Task: estimate the r2SCAN result for an O atom (bonded to 1 In and 2 Ga; 3.02 Å from the defect) at interstitial H (charge +1; as a hydroxyl; nearest metals Zn at 2.3 Å, Zn at 2.5 Å, Zn at 2.8 Å, Ga at 3.1 Å and Zn at 3.1 Å) in amorphous multicomponent oxide with In, Ga and Zn cations in a mole ratio of 3:1:2 (remark: not checked against measurements; a learned potential made the glass; without the cell's charged background, about 0.2 eV higher per unit of positive charge; with the core hole its sign may differ).
Answer: initial-state O 1s binding-energy shift (relative to its element's mean in the defect-free film) 0.02 eV and initial-state O 1s binding-energy shift (relative to the same atom without the defect) -0.09 eV

Task: estimate the r2SCAN result for an O atom (bonded to 3 Ga; 3.56 Å from the defect) at an O vacancy holding one H (charge +1; as H on metal; the missing O was bonded to 3 Ga; nearest metals Ga at 1.8 Å, Ga at 2.1 Å, Ga at 2.9 Å, Ga at 3.1 Å and Ga at 3.7 Å) in amorphous Ga-Zn-O with Ga:Zn = 5:1 (remark: not checked against measurements; a learned potential made the glass; includes a lasting rearrangement of the glass; without the cell's charged background, about 0.2 eV higher per unit of positive charge; with the core hole its sign may differ).
Answer: initial-state O 1s binding-energy shift (relative to its element's mean in the defect-free film) 0.19 eV and initial-state O 1s binding-energy shift (relative to the same atom without the defect) -0.21 eV